r2SCAN run on hexagonal Ta2AlC (P63/mmc, hexagonal), vacancy-assisted vanadium migration, on Al's site, paired with a vacancy of Al finished: m_V at the TS = 1.81 μB, V_rel (saddle point) = 1.2 Å3, shortest V-Ta interatomic distance at the saddle point = 2.58 angstrom, shortest V-Al interatomic distance at the saddle point = 2.59 angstrom
PBEsol on r2SCAN geometries run on orthorhombic dinickel silicide (Pnma, orthorhombic), vacancy-assisted vanadium migration, on Ni's site, paired with a vacancy of Ni, axes b < a < c finished: m_V at the TS = 0 μB
PBEsol on r2SCAN geometries run on cubic trinickel silicide (Pm-3m, cubic), interstitial vanadium diffusion finished: μ(V) in the lowest-energy state = 0 μB